Calculated properties

crystal; symmetry; case; theory; cleavage energy Ecl [J m-2]
Nb2IrS6; C2/m; two-dimensional (2D) nanosheet, 2 layers thick; rev-vdW-DF2; 0.36